1. CaAu5Ga2 (Immm): DFT (r2SCAN) DOS at E_F with SOC 0.36 per eV per atom